r2SCAN on HSE06 geometries predicts that a palladium atom occupying a titanium lattice site (Pd_Ti) in rutile TiO2 (charge -1, spin 1/2, about D2h symmetry, nucleus: O with 2 Ti at 1.88 to 1.97 Å and 1 Pd at 2.02 Å, 2.02 Å from the atom with the most spin, mean of 4 alike) (remark: in a test radical the isotropic part was over 25% off the all-electron value) has an isotropic ¹⁷O hyperfine coupling a of -15.6 MHz and an axial ¹⁷O hyperfine coupling b (A∥ = a + 2b) of -1.66 MHz. LAK on r2SCAN geometries gives an H atom (neighbours Ga at 1.58 Å (which has 3 O), In at 2.22 Å (5 O); nearest O at 2.62 and 2.65 Å; H at 2.17 Å) at an O vacancy holding two H (charge 0; as two H on metals; the missing O was bonded to 2 In and 1 Ga; nearest metals Ga at 2.0 Å, In at 2.0 Å, In at 2.2 Å, Ga at 3.2 Å and Ga at 3.4 Å) in amorphous 3:2:1 indium-gallium-zinc oxide (remark: such values missed their lab check, which had only other elements; a learned potential made the glass) a quadrupole coupling C_Q of ²H of 0.069 MHz and a field-gradient asymmetry η of 0.26. r2SCAN-D4/SMD//B3LYP-D4 gives Si–C bond scission by water in the low-k SiOCH cluster model Si(OH)3–CH3 under aqueous conditions (4 additional explicit water molecules, pure water, direct pathway without an adduct) (remark: this method missed its lab check; the change with temperature is unreliable) a log10 of the Eyring rate per bond in s⁻¹ (80 °C, in pure water) of -15.9 and a log10 of the Eyring rate per bond in s⁻¹ (160 °C, in pure water) of -12.5. HSE06 on r2SCAN+rVV10 geometries predicts that Hf-doped zinc-blende Zn0.67Mg0.33O (4.17% of cation sites) with 4.17% compensating cation vacancies (no applied stress, one SQS realization with cell contents Zn28Mg16Hf2O48) (remark: this method missed its lab check) has a computed band gap (counting any defect levels) of 2.9 eV.